Calculated properties

chalcopyrite BeSiAs2 by a calculation of effective masses (r2SCAN on HSE06's structure, without spin-orbit coupling) -> hole effective mass in the lightest direction 0.35 m₀, mh* along the heaviest direction 0.36 m₀, energy separation to the next band at the valence band maximum 0.01 eV, smallest vertical gap to the next band up among states near the conduction band edge 0.00 eV, smallest separation ΔE_min to the next band for near-edge hole states 0.00 eV, r2SCAN mean effective mass m* of the heavier carrier type 0.36 m₀